Simulation summary

According to r2SCAN, RhPtGa2 [P4/mmm] has a Rh 4d PDOS per atom integrated over occupied states of 8.4, a centroid of the occupied Rh 4d PDOS (EF = 0) of -3.02 eV, a Pt 5d PDOS per atom integrated over occupied states of 9.0, a centroid of the occupied Pt 5d PDOS (EF = 0) of -4.29 eV, a Ga 4s PDOS per atom integrated over occupied states of 1.0 and a centroid of the occupied Ga 4s PDOS (EF = 0) of -8.12 eV.
At the r2SCAN level, cubic YRhIrIn [F4̄3m, cubic] shows an In 5s PDOS per atom integrated over occupied states of 1.1, a centroid of the occupied In 5s PDOS (EF = 0) of -6.59 eV, an In 5p PDOS per atom integrated over occupied states of 2.1 and a centroid of the occupied In 5p PDOS (EF = 0) of -3.50 eV.
According to r2SCAN, monoclinic Y₆SnP₃S₂ [C2/m, monoclinic] has an Y 4d PDOS per atom integrated over occupied states of 2.0, a Sn 5s PDOS per atom integrated over occupied states of 1.3, a centroid of the occupied Sn 5s PDOS (EF = 0) of -7.38 eV, a Sn 5p PDOS per atom integrated over occupied states of 3.1, a centroid of the occupied Sn 5p PDOS (EF = 0) of -1.62 eV and a P 3p PDOS per atom integrated over occupied states of 4.0.
According to r2SCAN+rVV10, Ga4SnTe7 [Pc] has a Ga 4s PDOS per atom integrated over occupied states of 1.2, a gallium 4s band centre (filled states only, valence band top at zero) of -6.89 eV, a Ga 4p PDOS per atom integrated over occupied states of 1.9, a Sn 5s PDOS per atom integrated over occupied states of 1.9, a tin 5s band centre (filled states only, valence band top at zero) of -5.70 eV and a Sn 5p PDOS per atom integrated over occupied states of 1.9.
According to r2SCAN+rVV10, tetragonal Ba₂Sr₄As₃F₂ [I4/mmm, tetragonal] has a Ba 5p PDOS per atom integrated over occupied states of 6.0, a centroid of the occupied Ba 5p PDOS (EF = 0) of -15.05 eV, an As 4s PDOS per atom integrated over occupied states of 1.8, a centroid of the occupied As 4s PDOS (EF = 0) of -10.83 eV, an As 4p PDOS per atom integrated over occupied states of 4.9 and a centroid of the occupied As 4p PDOS (EF = 0) of -2.84 eV.
According to r2SCAN+U, triclinic CuTa₂O₆ (copper(II) tantalate) [P1̄, triclinic] has a Cu 3d PDOS per atom integrated over occupied states of 9.2, a copper 3d band centre (filled states only, valence band top at zero) of -3.08 eV, a Ta 5d PDOS per atom integrated over occupied states of 2.4, a tantalum 5d band centre (filled states only, valence band top at zero) of -3.90 eV, an O 2p PDOS per atom integrated over occupied states of 4.9 and an oxygen 2p band centre (filled states only, valence band top at zero) of -2.75 eV.
At the r2SCAN level, tetragonal Sc₃Ir₂Pd [P4/mmm, tetragonal] shows a Sc 3d PDOS per atom integrated over occupied states of 1.8, a centroid of the occupied Sc 3d PDOS (EF = 0) of -2.95 eV, an Ir 5d PDOS per atom integrated over occupied states of 8.1, a centroid of the occupied Ir 5d PDOS (EF = 0) of -3.19 eV, a Pd 4d PDOS per atom integrated over occupied states of 9.3 and a centroid of the occupied Pd 4d PDOS (EF = 0) of -3.70 eV.
According to r2SCAN, Fe2Ni3Al [Cmmm] has a Fe 3d PDOS per atom integrated over occupied states of 6.6, a centroid of the occupied Fe 3d PDOS (EF = 0) of -3.27 eV, a Ni 3d PDOS per atom integrated over occupied states of 8.8, a centroid of the occupied Ni 3d PDOS (EF = 0) of -2.52 eV, an Al 3p PDOS per atom integrated over occupied states of 2.6 and a centroid of the occupied Al 3p PDOS (EF = 0) of -4.50 eV.